DFT results

[r²SCAN] YTaO4 (100) (Pmn21), 10.6 Å thick film (remark: doubtful: the cells may differ in a second way, such as a distortion that only some of them made, so their differences needn't come from the stated change): electron affinity = 2.7 eV
[r²SCAN+D4] Tl3OAt (11-20) (P63/mmc), 10.8 Å thick film: electron affinity = 3.2 eV
[r²SCAN+rVV10] Sr2ZrO4 (010) (Pbam), 5.1 Å thick film: electron affinity = 1.2 eV
[TASK] Cs2ThI6, slab model of the (111) surface, ~14 Å thick, indexed on the ordered crystal's axes: electron affinity = 2.2 eV